Computed values

Crystal & Symmetry & Case & Functional & Remark & Result \\
\hline
amorphous In-Zn-O with In:Zn = 1:2 & - & O atom (of those within 4 Å) whose 1s level changes most at an O vacancy (charge 0) & r²SCAN ΔSCF & not checked against measurements; a learned potential made the glass; some sites may ionize in a larger cell; some sites aren't minima in HSE06; some sites include a lasting rearrangement of the glass & relative O 1s binding energy (O mean in the defect-free film set to zero), mean across the 9 sites with 1 In + 3 Zn coordination -0.03 eV \\
amorphous Ga-Zn oxide (Ga:Zn = 1:1) & - & O atom (neighbours Ga at 1.88 Å (which has 4 O), Zn at 1.91 Å (4 O), Zn at 1.94 Å (4 O), Zn at 2.35 Å (4 O); 2.41 Å from the defect) at interstitial H (charge -1; as H on metal; nearest metals Zn at 1.7 Å, Ga at 1.8 Å, Zn at 2.6 Å, Ga at 2.7 Å and Zn at 2.7 Å) & HSE06 ΔSCF on r²SCAN geometries & not checked against measurements; a learned potential made the glass; usually not the lowest form at this charge; without the cell's charged background, about 0.2 eV higher per unit of positive charge & O 1s binding energy relative to the average for oxygen in the defect-free film -0.56 eV \\
amorphous Ga-Zn-O with Ga:Zn = 1:5 & - & O atom (of a hydroxyl; neighbours Zn at 2.02 Å (which has 4 O), Zn at 2.06 Å (4 O), Zn at 2.07 Å (2 O); H at 1.017 Å; 1.02 Å from the defect) at interstitial H (charge -1; as a hydroxyl; nearest metals Zn at 2.5 Å, Zn at 2.5 Å, Zn at 2.6 Å, Zn at 2.6 Å and Zn at 2.9 Å) & HSE06 ΔSCF on r²SCAN geometries & a learned potential made the glass; it may ionize in a larger cell; metals trap two of the electrons, and in HSE06 such forms are almost never as stable as charge +1; includes a lasting rearrangement of the glass; without the cell's charged background, about 0.2 eV higher per unit of positive charge & O 1s binding energy relative to the average for oxygen in the defect-free film 0.66 eV \\
hydroxylated monoclinic HfO2(-111), with 2.3 terminal OH and 2.3 bridging OH per nm² & - & O atom (in C4FeO4; bonded to C; one of 2 alike) of the adsorbed product of the step Fe(CO)5 → Fe(CO)4* + CO, coverage 0.76 per nm² & r²SCAN ΔSCF on r²SCAN+rVV10 geometries & not checked against measurements; the product may have lower forms; less sure, as electrons probably drifted into a level that the hole pulls down & O 1s BE shift from the 5-atom average of O bonded to C in gas-phase Fe(CO)5 -1.44 eV; final-state component of the O 1s core-level shift (CLS) vs. O bonded to C in gas-phase Fe(CO)5, mean of 5 such atoms -1.04 eV \\
a-InGaZnO4 at a low density of 5.24 g/cm³ & - & O atom (of a hydroxyl; neighbours Zn at 1.90 Å (which has 4 O), In at 2.14 Å (5 O); H at 0.972 Å; 0.97 Å from the defect) at interstitial H (charge +1; as a hydroxyl; nearest metals Zn at 2.5 Å, In at 2.7 Å, Zn at 3.0 Å, Zn at 3.1 Å and Ga at 3.4 Å) & HSE06 ΔSCF on r²SCAN geometries & a learned potential made the glass; includes a lasting rearrangement of the glass; without the cell's charged background, about 0.2 eV higher per unit of positive charge & O 1s binding energy relative to the average for oxygen in the defect-free film 0.95 eV \\
amorphous In-Ga-Zn oxide (In:Ga:Zn = 1:3:2) & - & O atom (neighbours Ga at 1.87 Å (which has 4 O), Zn at 1.88 Å (3 O), In at 2.07 Å (5 O); 3.83 Å from the defect) at an O vacancy (charge 0; the missing O was bonded to 2 In, 1 Ga and 1 Zn; nearest metals In at 1.8 Å, Zn at 1.9 Å, In at 2.3 Å, Zn at 3.2 Å and Ga at 3.2 Å) & r²SCAN ΔSCF & not checked against measurements; a learned potential made the glass; includes a lasting rearrangement of the glass & O 1s binding energy relative to the average for oxygen in the defect-free film -0.36 eV \\
amorphous In-Ga-Zn-O (In:Ga:Zn = 1:4:1) & - & O atom (neighbours Ga at 1.90 Å (which has 4 O), Zn at 1.92 Å (4 O), Ga at 1.95 Å (5 O), Zn at 2.40 Å (4 O); 2.44 Å from the defect) at interstitial H (charge -1; as H on metal; nearest metals Ga at 1.7 Å, Zn at 1.9 Å, Zn at 2.6 Å, Ga at 3.1 Å and Ga at 3.3 Å) & HSE06 ΔSCF on r²SCAN geometries & not checked against measurements; a learned potential made the glass; usually not the lowest form at this charge; without the cell's charged background, about 0.2 eV higher per unit of positive charge & O 1s binding energy relative to the average for oxygen in the defect-free film -0.51 eV \\
amorphous Al2O3 on amorphous InGaZnO4 & - & O atom (bonded to 1 Al at 1.79 Å, 1 Ga at 1.90 Å and 1 Zn at 1.97 Å; 4.3 Å from the defect's centre; 1.8 Å into the amorphous InGaZnO4 from the interface) at an O vacancy with added 2 Cl (charge 0; 0.4 Å into the amorphous InGaZnO4 from the interface) in a stack & r²SCAN ΔSCF on HSE06 geometries & atoms' shifts narrowly missed their lab check; one small model of the interface; includes a wider rearrangement of the stack & defect-induced shift in the O 1s binding energy of the same atom 1.01 eV \\
amorphous Ga2O3 & - & O atom (neighbours Ga at 1.85 Å (which has 5 O), Ga at 1.89 Å (4 O), Ga at 1.90 Å (5 O); 2.39 Å from the defect) at an O vacancy (charge +2; the missing O was bonded to 4 Ga; nearest metals Ga at 2.0 Å, Ga at 2.1 Å, Ga at 2.5 Å, Ga at 2.7 Å and Ga at 3.1 Å) & HSE06 ΔSCF on r²SCAN geometries & not checked against measurements; a learned potential made the glass; without the cell's charged background, about 0.2 eV higher per unit of positive charge & O 1s binding energy relative to the average for oxygen in the defect-free film 0.38 eV \\
ZrO2(-111) (monoclinic, hydroxylated, bridging OH at 4.5 nm⁻²) & - & O atom (bonded to C, and to Zr of the surface) of intact adsorbed butanal, adsorbed at an areal density of 0.75/nm² & PBEsol ΔSCF on r²SCAN+rVV10 geometries & not checked against measurements; a bond of the surface opens & core-level O 1s binding-energy shift (relative to O bonded to C in gaseous butanal) -2.79 eV \\
amorphous In-Ga-O with In:Ga = 3:1 & - & O atom (neighbours In at 2.06 Å (which has 5 O), In at 2.09 Å (4 O), In at 2.14 Å (6 O); 3.53 Å from the defect) at an O vacancy (charge +2; the missing O was bonded to 3 In; nearest metals In at 2.5 Å, In at 2.6 Å, In at 2.9 Å, Ga at 3.1 Å and In at 3.2 Å) & HSE06 ΔSCF on r²SCAN geometries & not checked against measurements; a learned potential made the glass; includes a lasting rearrangement of the glass; without the cell's charged background, about 0.2 eV higher per unit of positive charge & O 1s binding energy relative to the average for oxygen in the defect-free film 0.35 eV \\
amorphous Hf0.5Zr0.5O2/amorphous SiO2 heterostructure & - & O atom (bonded to 2 Hf at 2.05 to 2.21 Å and 2 Zr at 2.14 to 2.83 Å; 4.9 Å from the defect's centre; 2.8 Å into the amorphous Hf0.5Zr0.5O2 from the interface) at an O vacancy (charge +2; 5.6 Å into the amorphous Hf0.5Zr0.5O2 from the interface) in a stack & HSE06 ΔSCF & atoms' shifts narrowly missed their lab check; one small model of the interface; includes a wider rearrangement of the stack & defect-induced shift in the O 1s binding energy of the same atom 0.27 eV \\
amorphous In-Ga-Zn-O (In:Ga:Zn = 4:1:1) & - & O atom (neighbours In at 2.14 Å (which has 5 O), In at 2.20 Å (6 O), In at 2.26 Å (6 O), In at 2.27 Å (5 O); 3.6 Å from the defect) at an O vacancy (charge +2; the missing O was bonded to 3 In; nearest metals In at 2.3 Å, In at 2.4 Å, In at 2.8 Å, In at 3.6 Å and In at 3.6 Å) & HSE06 ΔSCF on r²SCAN geometries & not checked against measurements; a learned potential made the glass; includes a lasting rearrangement of the glass; without the cell's charged background, about 0.2 eV higher per unit of positive charge & O 1s binding energy relative to the average for oxygen in the defect-free film 0.23 eV \\
amorphous In-Zn-O with In:Zn = 1:1 & - & O atom (of those within 4 Å) whose 1s level changes most at an O vacancy (charge 0) & r²SCAN ΔSCF & not checked against measurements; a learned potential made the glass; some sites may ionize in a larger cell; some sites aren't minima in HSE06; some sites include a lasting rearrangement of the glass & ΔEB(O 1s) relative to the O average in the defect-free film (mean of 25 sites) -0.03 eV; O 1s core-level binding energy shift relative to the O average in the defect-free film (minimum over 25 sites) -0.52 eV; highest of 25 site-resolved oxygen 1s binding-energy shifts, with the oxygen mean in the defect-free film taken as zero 0.70 eV; 1σ scatter in ΔEB(O 1s) over 25 sites 0.29 eV; relative O 1s binding energy (O mean in the defect-free film set to zero), mean across the 10 sites with 2 In + 2 Zn coordination -0.02 eV; relative O 1s binding energy (O mean in the defect-free film set to zero), mean across the 3 sites with 3 In + 1 Zn coordination 0.05 eV \\
dimerized (100) surface of Si0.5Ge0.5 with (2×1) periodicity and one chlorine atom adsorbed on each dimer atom & - & O atom (in O3Ru; bonded to Ru, and to Si of the surface) of reacted RuO4 (split into O2Ru (on Ge and Si), O (on Ge and Si) and O (on Si)), adsorbed at an areal density of 0.82/nm² & HSE06 ΔSCF on r²SCAN+rVV10 geometries & not checked against measurements; one random arrangement of the alloy; other products may be lower & O 1s core-level shift (CLS) from the line of O bound to Ru in gas-phase RuO4 -3.24 eV \\
amorphous HfO2/amorphous SiO2 heterostructure & - & added O atom (bonded to 1 O at 1.44 Å, 1 Si at 1.74 Å and 1 Hf at 2.18 Å; 0.3 Å into the amorphous HfO2 from the interface) at interstitial O (charge 0; 0.3 Å into the amorphous HfO2 from the interface) in a stack & PBEsol ΔSCF on HSE06 geometries & atoms' shifts narrowly missed their lab check; one small model of the interface; a lower structure may be missing; a final state kept from drawing electrons into an empty level & ΔBE(O 1s) vs. the interior mean of defect-free amorphous HfO2 3.13 eV; initial-state part of ΔEB(O 1s) w.r.t. the mean EB of interior sites in amorphous HfO2 with the defect absent 2.64 eV; ΔBE(O 1s), final-state component, w.r.t. avg. BE inside defect-free a-HfO2 0.49 eV \\
N-incorporated SiO2 on the polar surfaces of 4H-SiC & - & O atom (bonded to 2 Si at 1.61 to 1.68 Å with an angle of 125°; 2.5 Å from the defect's centre; 0.9 Å into the amorphous SiO2 from the interface at the Si face (0001) of 4H-SiC) at an O vacancy with added H (charge +1; 0.8 Å into the amorphous SiO2 from the interface at the Si face (0001) of 4H-SiC) in a stack & r²SCAN ΔSCF on HSE06 geometries & atoms' shifts narrowly missed their lab check; one small model of the interface; a lower structure may be missing & ΔBE(O 1s) vs. the interior mean of defect-free amorphous SiO2 0.39 eV \\
amorphous In-Ga-Zn-O (In:Ga:Zn = 3:2:1) & - & O atom (neighbours Ga at 1.87 Å (which has 5 O), In at 2.22 Å (6 O), In at 2.24 Å (5 O), In at 2.28 Å (5 O); 2.54 Å from the defect) at interstitial H (charge -1; as H on metal; nearest metals In at 1.8 Å, Ga at 2.4 Å, Ga at 2.9 Å, In at 2.9 Å and Zn at 3.0 Å) & LAK ΔSCF on r²SCAN geometries & not checked against measurements; a learned potential made the glass; usually not the lowest form at this charge; without the cell's charged background, about 0.2 eV higher per unit of positive charge & O 1s binding energy relative to the average for oxygen in the defect-free film 0.19 eV \\
amorphous Ga-Zn-O with Ga:Zn = 2:1 & - & O atom (of a hydroxyl; neighbours Ga at 1.92 Å (which has 4 O), Zn at 2.04 Å (4 O), Zn at 2.43 Å (5 O); H at 0.992 Å; 0.99 Å from the defect) at interstitial H (charge -1; as a hydroxyl; nearest metals Zn at 2.3 Å, Ga at 2.4 Å, Ga at 2.5 Å, Ga at 2.7 Å and Ga at 2.8 Å) & HSE06 ΔSCF on r²SCAN geometries & a learned potential made the glass; metals trap two of the electrons; includes a lasting rearrangement of the glass; without the cell's charged background, about 0.2 eV higher per unit of positive charge & O 1s binding energy relative to the average for oxygen in the defect-free film 1.17 eV \\
α-quartz SiO2 & P3221 & interstitial Ir, charge +3, atom: O with 2 Si at 1.71 to 1.72 Å and 1 Ir at 2.14 Å, 2.1 Å from the defect & r²SCAN ΔSCF & such values missed their lab check; less sure, as charge may have moved towards the hole & O 1s core-level binding energy shift from the defect-free crystal 3.74 eV; screening contribution to the O 1s binding-energy shift with respect to the pristine crystal -0.92 eV \\
bare Pt(111) & - & O atom (in CO; bonded to C) of the adsorbed product of the step CCTBA → CO* + C11H10Co2O5* (CCTBA dissociates at its Co-C bond), coverage 0.94 per nm² & PBEsol ΔSCF on r²SCAN+rVV10 geometries & not checked against measurements; the program warned about the relaxation's electronic state; the product may have lower forms & ΔEB(O 1s) + Φ(adsorbate-free surface), relative to gaseous Co2(CO)6(HC≡CtBu), O bonded to C -3.23 eV \\
clean β-Si3N4(0001) surface & - & O atom (bonded to C, and to Si of the surface; O-C 1.34 Å, O-surface Si 1.65 Å) of intact adsorbed dicobalt hexacarbonyl tert-butylacetylene, adsorbed at an areal density of 0.67/nm² & HSE06 ΔSCF on r²SCAN+rVV10 geometries & not checked against measurements; the surface is metastable, as it has a lower form; partly dissociated, with a bond stretched by over 18%; at best metastable, as a reacted form is lower; a bond of the surface opens & core-level O 1s binding-energy shift (relative to O bonded to C in gaseous CCTBA) -1.09 eV \\
amorphous ZrO2/amorphous Al2O3 heterostructure & - & O atom (bonded to 3 Zr at 2.07 to 2.15 Å; 2.0 Å from the defect's centre; 3.9 Å into the amorphous ZrO2 from the interface) at an O vacancy (charge +2; 5.7 Å into the amorphous ZrO2 from the interface) in a stack & HSE06 ΔSCF & atoms' shifts narrowly missed their lab check; one small model of the interface; includes a wider rearrangement of the stack & defect-induced shift in the O 1s binding energy of the same atom 1.25 eV \\
amorphous In-Ga-O with In:Ga = 1:5 & - & O atom (of a hydroxyl; neighbours Ga at 1.90 Å (which has 4 O), In at 2.27 Å (6 O), In at 2.35 Å (6 O); H at 0.972 Å; 0.97 Å from the defect) at interstitial H (charge +1; as a hydroxyl; nearest metals Ga at 2.3 Å, In at 2.6 Å, Ga at 2.7 Å, In at 2.9 Å and In at 2.9 Å) & HSE06 ΔSCF on r²SCAN geometries & a learned potential made the glass; without the cell's charged background, about 0.2 eV higher per unit of positive charge & O 1s binding energy relative to the average for oxygen in the defect-free film 1.91 eV \\